## Pt2PbSe3 (P41212)
r²SCAN results
calculated band gap E_g: 1.18 eV

## TiPd2Te2 (I-42d)
r²SCAN+rVV10 results
cell volume per atom: 23.1 Å³/atom

## Y3IrI3 (P21/m)
r²SCAN+rVV10 results
largest principal plasma frequency: 2.19 eV
ω_p,mid/ω_p,min: 3.8

## Zr2SbP (P63/mmc)
phonons alone in PBEsol, at 300 K results
electron mean free path λ (300 K): 16.5 nm